Al(EtCp)(CH3)2 adsorbed on Al-terminated RuAl(100) was studied in rev-vdW-DF2 (remark: this method missed its lab check on binding energies), where its adsorption Gibbs free energy ΔG_ads(T, p) at T = 200 °C and p = 10 Pa, harmonic approximation equals -0.28 eV, its adsorption Gibbs free energy ΔG_ads(T, p) at T = 300 °C and p = 10 Pa, harmonic approximation equals 0.05 eV and its adsorption Gibbs free energy ΔG_ads(T, p) at T = 400 °C and p = 10 Pa, harmonic approximation equals 0.36 eV. Within rev-vdW-DF2, HCl(ads) on NiSi2(111) with Si termination (remark: this method missed its lab check on binding energies) is found to have an adsorption Gibbs free energy ΔG_ads(T, p) at T = 200 °C and p = 10 Pa, harmonic approximation of 0.74 eV, an adsorption Gibbs free energy ΔG_ads(T, p) at T = 300 °C and p = 10 Pa, harmonic approximation of 0.92 eV and an adsorption Gibbs free energy ΔG_ads(T, p) at T = 400 °C and p = 10 Pa, harmonic approximation of 1.11 eV. Within r2SCAN+rVV10//rev-vdW-DF2, atomic F adsorbed on Ni/Si-terminated NiSi(010) (axes b < a < c) (remark: the same calculation in rev-vdW-DF2 missed its lab check on binding energies) is found to have an adsorption Gibbs free energy ΔG_ads(T, p) at T = 200 °C and p = 10 Pa, harmonic approximation of -4.44 eV, an adsorption Gibbs free energy ΔG_ads(T, p) at T = 300 °C and p = 10 Pa, harmonic approximation of -4.23 eV and an adsorption Gibbs free energy ΔG_ads(T, p) at T = 400 °C and p = 10 Pa, harmonic approximation of -4.02 eV. H2O* on Ru(10-11) was studied in r2SCAN+rVV10//rev-vdW-DF2 (remark: the same calculation in rev-vdW-DF2 missed its lab check on binding energies), where its adsorption Gibbs free energy ΔG_ads(T, p) at T = 200 °C and p = 10 Pa, harmonic approximation equals 0.28 eV, its adsorption Gibbs free energy ΔG_ads(T, p) at T = 300 °C and p = 10 Pa, harmonic approximation equals 0.49 eV and its adsorption Gibbs free energy ΔG_ads(T, p) at T = 400 °C and p = 10 Pa, harmonic approximation equals 0.69 eV. SiI3OCH(CH3)2 adsorbed on Si-terminated C54-TiSi2(111) was studied in r2SCAN+rVV10//rev-vdW-DF2 (remark: the same calculation in rev-vdW-DF2 missed its lab check on binding energies), where its adsorption Gibbs free energy ΔG_ads(T, p) at T = 200 °C and p = 10 Pa, harmonic approximation equals 0.63 eV, its adsorption Gibbs free energy ΔG_ads(T, p) at T = 300 °C and p = 10 Pa, harmonic approximation equals 0.92 eV and its adsorption Gibbs free energy ΔG_ads(T, p) at T = 400 °C and p = 10 Pa, harmonic approximation equals 1.20 eV. Within rev-vdW-DF2, HCl/Al3Sc(111) with mixed Al/Sc termination (remark: this method missed its lab check on binding energies; some starts fell apart, so it may be short-lived) is found to have an adsorption Gibbs free energy ΔG_ads(T, p) at T = 200 °C and p = 10 Pa, harmonic approximation of 0.56 eV, an adsorption Gibbs free energy ΔG_ads(T, p) at T = 300 °C and p = 10 Pa, harmonic approximation of 0.74 eV and an adsorption Gibbs free energy ΔG_ads(T, p) at T = 400 °C and p = 10 Pa, harmonic approximation of 0.92 eV. Within RPBE//rev-vdW-DF2, TaI5 adsorbed on Al-terminated Al3Ta(110) (remark: the same calculation in rev-vdW-DF2 missed its lab check on binding energies; some starts fell apart, so it may be short-lived) is found to have an adsorption Gibbs free energy ΔG_ads(T, p) at T = 200 °C and p = 10 Pa, harmonic approximation of 0.32 eV, an adsorption Gibbs free energy ΔG_ads(T, p) at T = 300 °C and p = 10 Pa, harmonic approximation of 0.60 eV and an adsorption Gibbs free energy ΔG_ads(T, p) at T = 400 °C and p = 10 Pa, harmonic approximation of 0.88 eV. Within RPBE//rev-vdW-DF2, AlF* on W(110) (remark: the same calculation in rev-vdW-DF2 missed its lab check on binding energies) is found to have an adsorption Gibbs free energy ΔG_ads(T, p) at T = 200 °C and p = 10 Pa, harmonic approximation of -1.26 eV, an adsorption Gibbs free energy ΔG_ads(T, p) at T = 300 °C and p = 10 Pa, harmonic approximation of -1.03 eV and an adsorption Gibbs free energy ΔG_ads(T, p) at T = 400 °C and p = 10 Pa, harmonic approximation of -0.80 eV. SiCl4(ads) on PtSi(011) (b < a < c setting) with outermost Si layer was studied in r2SCAN+rVV10//rev-vdW-DF2 (remark: the same calculation in rev-vdW-DF2 missed its lab check on binding energies), where its adsorption Gibbs free energy ΔG_ads(T, p) at T = 200 °C and p = 10 Pa, harmonic approximation equals 0.74 eV, its adsorption Gibbs free energy ΔG_ads(T, p) at T = 300 °C and p = 10 Pa, harmonic approximation equals 0.96 eV and its adsorption Gibbs free energy ΔG_ads(T, p) at T = 400 °C and p = 10 Pa, harmonic approximation equals 1.19 eV. Within rev-vdW-DF2, TaCl4 adsorbed on Si-terminated TaSi2(10-12) (remark: this method missed its lab check on binding energies; some starts fell apart, so it may be short-lived) is found to have an adsorption Gibbs free energy ΔG_ads(T, p) at T = 200 °C and p = 10 Pa, harmonic approximation of -1.12 eV, an adsorption Gibbs free energy ΔG_ads(T, p) at T = 300 °C and p = 10 Pa, harmonic approximation of -0.83 eV and an adsorption Gibbs free energy ΔG_ads(T, p) at T = 400 °C and p = 10 Pa, harmonic approximation of -0.54 eV. SiClI3(ads) on CoSi2(111) with Si termination was studied in rev-vdW-DF2 (remark: this method missed its lab check on binding energies), where its adsorption Gibbs free energy ΔG_ads(T, p) at T = 200 °C and p = 10 Pa, harmonic approximation equals 0.67 eV, its adsorption Gibbs free energy ΔG_ads(T, p) at T = 300 °C and p = 10 Pa, harmonic approximation equals 0.94 eV and its adsorption Gibbs free energy ΔG_ads(T, p) at T = 400 °C and p = 10 Pa, harmonic approximation equals 1.21 eV. Within rev-vdW-DF2, Al(acac)(CH3)2 adsorbed on Ni(111) (acac: acetylacetonate) (remark: this method missed its lab check on binding energies; some starts fell apart, so it may be short-lived) is found to have an adsorption Gibbs free energy ΔG_ads(T, p) at T = 200 °C and p = 10 Pa, harmonic approximation of 0.21 eV, an adsorption Gibbs free energy ΔG_ads(T, p) at T = 300 °C and p = 10 Pa, harmonic approximation of 0.54 eV and an adsorption Gibbs free energy ΔG_ads(T, p) at T = 400 °C and p = 10 Pa, harmonic approximation of 0.86 eV. CH2CHCHCCCH2 adsorbed on Al/Ir-terminated IrAl(110) was studied in r2SCAN+rVV10//rev-vdW-DF2 (remark: the same calculation in rev-vdW-DF2 missed its lab check on binding energies), where its adsorption Gibbs free energy ΔG_ads(T, p) at T = 200 °C and p = 10 Pa, harmonic approximation equals -2.42 eV, its adsorption Gibbs free energy ΔG_ads(T, p) at T = 300 °C and p = 10 Pa, harmonic approximation equals -2.09 eV and its adsorption Gibbs free energy ΔG_ads(T, p) at T = 400 °C and p = 10 Pa, harmonic approximation equals -1.75 eV. Within optB88-vdW//rev-vdW-DF2, iPr-dad adsorbed on Al/Ni-terminated NiAl(110) (iPr-dad: 1,4-diisopropyl-1,4-diazabutadiene) (remark: the same calculation in rev-vdW-DF2 missed its lab check on binding energies) is found to have an adsorption Gibbs free energy ΔG_ads(T, p) at T = 200 °C and p = 10 Pa, harmonic approximation of -0.72 eV, an adsorption Gibbs free energy ΔG_ads(T, p) at T = 300 °C and p = 10 Pa, harmonic approximation of -0.41 eV and an adsorption Gibbs free energy ΔG_ads(T, p) at T = 400 °C and p = 10 Pa, harmonic approximation of -0.10 eV. CH2CHCHCO* on Ir(211) was studied in r2SCAN+rVV10//rev-vdW-DF2 (remark: the same calculation in rev-vdW-DF2 missed its lab check on binding energies), where its adsorption Gibbs free energy ΔG_ads(T, p) at T = 200 °C and p = 10 Pa, harmonic approximation equals -2.52 eV, its adsorption Gibbs free energy ΔG_ads(T, p) at T = 300 °C and p = 10 Pa, harmonic approximation equals -2.22 eV and its adsorption Gibbs free energy ΔG_ads(T, p) at T = 400 °C and p = 10 Pa, harmonic approximation equals -1.93 eV. Within rev-vdW-DF2, SiBr4(ads) on NbSi2(10-12) with Si termination (remark: this method missed its lab check on binding energies) is found to have an adsorption Gibbs free energy ΔG_ads(T, p) at T = 200 °C and p = 10 Pa, harmonic approximation of 0.77 eV, an adsorption Gibbs free energy ΔG_ads(T, p) at T = 300 °C and p = 10 Pa, harmonic approximation of 1.02 eV and an adsorption Gibbs free energy ΔG_ads(T, p) at T = 400 °C and p = 10 Pa, harmonic approximation of 1.27 eV. adsorbed AlH3 on the Al-terminated γ-TiAl(110) surface was studied in rev-vdW-DF2 (remark: this method missed its lab check on binding energies), where its adsorption Gibbs free energy ΔG_ads(T, p) at T = 200 °C and p = 10 Pa, harmonic approximation equals -0.82 eV, its adsorption Gibbs free energy ΔG_ads(T, p) at T = 300 °C and p = 10 Pa, harmonic approximation equals -0.58 eV and its adsorption Gibbs free energy ΔG_ads(T, p) at T = 400 °C and p = 10 Pa, harmonic approximation equals -0.34 eV. adsorbed cyclo-CH2CH2CH2CH2CH2CH2CHCH on the (111) surface of rhodium was studied in optB88-vdW//rev-vdW-DF2 (remark: the same calculation in rev-vdW-DF2 missed its lab check on binding energies), where its adsorption Gibbs free energy ΔG_ads(T, p) at T = 200 °C and p = 10 Pa, harmonic approximation equals -0.37 eV, its adsorption Gibbs free energy ΔG_ads(T, p) at T = 300 °C and p = 10 Pa, harmonic approximation equals -0.09 eV and its adsorption Gibbs free energy ΔG_ads(T, p) at T = 400 °C and p = 10 Pa, harmonic approximation equals 0.18 eV. CH3 adsorbed on Cu(111) was studied in r2SCAN+rVV10//rev-vdW-DF2 (remark: the same calculation in rev-vdW-DF2 missed its lab check on binding energies), where its adsorption Gibbs free energy ΔG_ads(T, p) at T = 200 °C and p = 10 Pa, harmonic approximation equals -0.49 eV, its adsorption Gibbs free energy ΔG_ads(T, p) at T = 300 °C and p = 10 Pa, harmonic approximation equals -0.26 eV and its adsorption Gibbs free energy ΔG_ads(T, p) at T = 400 °C and p = 10 Pa, harmonic approximation equals -0.02 eV. Within optB88-vdW//rev-vdW-DF2, AlHI2 adspecies on the Al termination of CuAl2(001) (theta phase) (remark: the same calculation in rev-vdW-DF2 missed its lab check on binding energies) is found to have an adsorption Gibbs free energy ΔG_ads(T, p) at T = 200 °C and p = 10 Pa, harmonic approximation of -0.70 eV, an adsorption Gibbs free energy ΔG_ads(T, p) at T = 300 °C and p = 10 Pa, harmonic approximation of -0.43 eV and an adsorption Gibbs free energy ΔG_ads(T, p) at T = 400 °C and p = 10 Pa, harmonic approximation of -0.16 eV. Within rev-vdW-DF2, CH2CNH(ads) on IrSi(011) (b < a < c setting) with outermost Si layer (remark: this method missed its lab check on binding energies) is found to have an adsorption Gibbs free energy ΔG_ads(T, p) at T = 200 °C and p = 10 Pa, harmonic approximation of -1.04 eV, an adsorption Gibbs free energy ΔG_ads(T, p) at T = 300 °C and p = 10 Pa, harmonic approximation of -0.75 eV and an adsorption Gibbs free energy ΔG_ads(T, p) at T = 400 °C and p = 10 Pa, harmonic approximation of -0.46 eV. Al(CH2CHCH2)(N(CH3)2)2 adsorbed at the CoAl(110) facet with mixed aluminum and cobalt termination was studied in rev-vdW-DF2 (remark: this method missed its lab check on binding energies; the program warned about an electronic state), where its adsorption Gibbs free energy ΔG_ads(T, p) at T = 200 °C and p = 10 Pa, harmonic approximation equals -1.63 eV, its adsorption Gibbs free energy ΔG_ads(T, p) at T = 300 °C and p = 10 Pa, harmonic approximation equals -1.26 eV and its adsorption Gibbs free energy ΔG_ads(T, p) at T = 400 °C and p = 10 Pa, harmonic approximation equals -0.89 eV. Within r2SCAN+rVV10//rev-vdW-DF2, SiF3N(CH3)2 on Ni-terminated delta-Ni2Si(100) (axes b < a < c) (remark: the same calculation in rev-vdW-DF2 missed its lab check on binding energies) is found to have an adsorption Gibbs free energy ΔG_ads(T, p) at T = 200 °C and p = 10 Pa, harmonic approximation of 0.05 eV, an adsorption Gibbs free energy ΔG_ads(T, p) at T = 300 °C and p = 10 Pa, harmonic approximation of 0.34 eV and an adsorption Gibbs free energy ΔG_ads(T, p) at T = 400 °C and p = 10 Pa, harmonic approximation of 0.61 eV. Within RPBE//rev-vdW-DF2, CpH on the Si/Ti-terminated Ti5Si3(0001) surface (remark: the same calculation in rev-vdW-DF2 missed its lab check on binding energies; its magnetic state may differ from rev-vdW-DF2's; the program warned about an electronic state) is found to have an adsorption Gibbs free energy ΔG_ads(T, p) at T = 200 °C and p = 10 Pa, harmonic approximation of 0.56 eV, an adsorption Gibbs free energy ΔG_ads(T, p) at T = 300 °C and p = 10 Pa, harmonic approximation of 0.84 eV and an adsorption Gibbs free energy ΔG_ads(T, p) at T = 400 °C and p = 10 Pa, harmonic approximation of 1.11 eV.